Calculated properties

With DFT (LDA), we obtain for Ga2Al4P3Sb3 (P-4m2) (remark: doubtful: it includes the strain energy of another functional's geometry) an enthalpy of formation of -0.3 eV atom⁻¹.
Calculations on the point defect As_Si in tetragonal CaPdAlSi2 (I-4m2, tetragonal) (1 in every 18 substituted) with DFT-r2SCAN yield a unit cell dimension a of 4.096 Å, a cell parameter along the c axis of 10.52 Å, an average bond length at the dopant site (5 nearest neighbors) of 2.593 Å and a volumetric strain based on volume per atom of 0.547 %.
Calculations on Re substituting for Mo in Ti2MoPd (P4/mmm) (1 in 8) with DFT-PBEsol yield a near-Fermi-level density of states (DOS, window half-width ≈ 0.4 eV) of 0.731 states/eV per atom.
Calculations on Sn2PbCdS4 (P4/mmm) with BLYP yield a near-Fermi-level density of states (DOS, window half-width ≈ 0.4 eV) of 0.151 states/eV per atom.
With DFT-HSE06, we obtain for monoclinic SnSeTe (P21/m, monoclinic) a near-Fermi-level density of states (DOS, window half-width ≈ 0.4 eV) of 0.175 states/eV per atom.
Calculations on the (101) surface of Ti4CuBi2 (I4/mcm) (6.5 Å film) with DFT-HSE06 (remark: doubtful: it includes the strain energy of another functional's geometry) yield a surface formation energy of 1.4 J m-2.
With BLYP, we obtain for a neutral Ca-on-I antisite in KCa2O6I (R3) (40-atom cell, from the pure elements) (remark: doubtful: it includes the strain energy of another functional's geometry) a formation energy of 1.2 eV.
Calculations on AgBrCl (Cm) with HISS yield a near-Fermi-level density of states (DOS, window half-width ≈ 0.2 eV) of 0.617 states/eV per atom and an average band velocity magnitude at E_F of 3.846 10⁵ m/s.